| Compound | System | Theory | Remark | Shortest Sn–S interatomic distance for Sn with 5 neighbours [Å] | Longest Sn-S distance for 5-coordinate Sn [Å] |
|---|---|---|---|---|---|
| SnS-structured SnS in the monolayer limit | +4% strain in the ZZ direction, AC lattice constant fixed, relaxed from a polar geometry | r2SCAN+rVV10 | not checked against measurements | 2.56 | 3.36 |